First-principles data

amorphous ternary oxide containing indium and gallium in a mole ratio of 1 to 5, O atom (bonded to 1 In and 2 Ga at 1.85 to 2.09 Å), defect-free quenched configuration #6 by r2SCAN with semicore states (remark: such values missed their lab check; a learned potential made the glass) -> quadrupole coupling C_Q of ¹⁷O 5.93 MHz
amorphous In-Zn oxide (In:Zn = 5:1), O atom (bonded to 3 In and 1 Zn; 3.04 Å from the defect) at an O vacancy holding two H (charge +2; as one H on metal and a hydroxyl; the missing O was bonded to 2 In and 1 Zn; nearest metals Zn at 1.9 Å, In at 2.3 Å, In at 2.5 Å, Zn at 2.7 Å and In at 3.4 Å) by HSE06 on r2SCAN geometries (remark: such values missed their lab check; a learned potential made the glass) -> quadrupole coupling C_Q of ¹⁷O 3.01 MHz
amorphous In-Ga-Zn oxide (In:Ga:Zn = 1:4:1), O atom (neighbours Ga at 1.84 Å (which has 4 O), Ga at 1.88 Å (5 O), Zn at 1.94 Å (5 O); 2.48 Å from the defect) at interstitial H (charge -1; as H on metal; nearest metals Ga at 1.7 Å, Ga at 1.8 Å, Ga at 2.7 Å, Ga at 2.9 Å and Zn at 3.2 Å) by r2SCAN (remark: such values missed their lab check; a learned potential made the glass; usually not the lowest form at this charge) -> quadrupole coupling C_Q of ¹⁷O 5.40 MHz, field-gradient asymmetry η 0.64
amorphous In-Zn oxide (In:Zn = 1:2), O atom (bonded to 2 In and 2 Zn; 3.57 Å from the defect) at an O vacancy with one H 2.4 Å away (charge -1; as H on metal; the missing O was bonded to 2 In and 2 Zn; the metals nearest to the vacant site are In at 1.8 Å, Zn at 2.2 Å, In at 2.4 Å, Zn at 2.4 Å and Zn at 3.5 Å) by HSE06 on r2SCAN geometries (remark: such values missed their lab check; a learned potential made the glass; it may ionize in a larger cell; metals trap two of the electrons, and in HSE06 such forms are almost never as stable as charge +1) -> quadrupole coupling C_Q of ¹⁷O -1.35 MHz
amorphous oxide with a metal composition of In:Ga:Zn = 3:1:1, O atom (bonded to 2 In and 1 Ga at 1.87 to 2.13 Å), defect-free quenched configuration #7 by LAK on r2SCAN geometries (remark: such values missed their lab check; a learned potential made the glass) -> quadrupole coupling C_Q of ¹⁷O 3.64 MHz
amorphous ternary oxide containing indium and gallium in a mole ratio of 3 to 1, O atom (bonded to 3 In and 1 Ga at 2.03 to 2.40 Å), defect-free quenched configuration #5 by LAK on r2SCAN geometries (remark: such values missed their lab check; a learned potential made the glass) -> quadrupole coupling C_Q of ¹⁷O -2.73 MHz
amorphous Ga-Zn oxide (Ga:Zn = 2:1), O atom (bonded to 3 Ga; 3.14 Å from the defect) at an O vacancy (charge 0; the missing O was bonded to 2 Ga and 1 Zn; nearest metals Zn at 1.3 Å, Ga at 1.6 Å, Ga at 2.8 Å, Ga at 3.2 Å and Ga at 3.5 Å) by r2SCAN (remark: such values missed their lab check; a learned potential made the glass; includes a lasting rearrangement of the glass) -> quadrupole coupling C_Q of ¹⁷O 5.60 MHz, field-gradient asymmetry η 0.54
amorphous ternary oxide containing indium and gallium in a mole ratio of 1 to 1, O atom (bonded to 1 In and 2 Ga; 3.56 Å from the defect) at an O vacancy holding two H (charge 0; as two H on metals; the missing O was bonded to 3 In and 1 Ga; nearest metals In at 1.9 Å, In at 2.1 Å, Ga at 2.4 Å, In at 2.5 Å and In at 3.9 Å) by HSE06 on r2SCAN geometries (remark: such values missed their lab check; a learned potential made the glass) -> quadrupole coupling C_Q of ¹⁷O 5.14 MHz
amorphous ternary oxide containing gallium and zinc in a mole ratio of 5 to 1, O atom (bonded to 3 Ga; 3.55 Å from the defect) at interstitial H (charge -1; as H on metal; nearest metals Ga at 1.7 Å, Ga at 1.8 Å, Ga at 2.8 Å, Ga at 3.0 Å and Ga at 3.6 Å) by r2SCAN (remark: such values missed their lab check; a learned potential made the glass; usually not the lowest form at this charge; includes a lasting rearrangement of the glass) -> quadrupole coupling C_Q of ¹⁷O 3.56 MHz, field-gradient asymmetry η 0.18
amorphous ternary oxide containing indium and gallium in a mole ratio of 1 to 2, O atom (bonded to 1 In and 2 Ga; 3.39 Å from the defect) at an O vacancy (charge +2; the missing O was bonded to 1 In and 3 Ga; nearest metals Ga at 1.8 Å, Ga at 2.3 Å, In at 2.8 Å, Ga at 3.2 Å and Ga at 3.5 Å) by HSE06 on r2SCAN geometries (remark: such values missed their lab check; a learned potential made the glass) -> quadrupole coupling C_Q of ¹⁷O 6.77 MHz
amorphous ternary oxide containing indium and gallium in a mole ratio of 2 to 1, O atom (bonded to 2 In and 1 Ga; to 2 In and 2 Ga without the defect; 2.13 Å from the defect) at an O vacancy holding one H (charge +1; as H on metal; the missing O was bonded to 3 In and 1 Ga; nearest metals In at 2.2 Å, In at 2.2 Å, In at 2.2 Å, Ga at 2.3 Å and Ga at 4.0 Å) by HSE06 on r2SCAN geometries (remark: such values missed their lab check; a learned potential made the glass) -> quadrupole coupling C_Q of ¹⁷O 5.67 MHz
amorphous oxide with a metal composition of In:Ga:Zn = 1:3:2, O atom (bonded to 2 Ga and 2 Zn at 1.89 to 2.32 Å), defect-free quenched configuration #6 by r2SCAN with semicore states (remark: such values missed their lab check; a learned potential made the glass) -> quadrupole coupling C_Q of ¹⁷O 3.22 MHz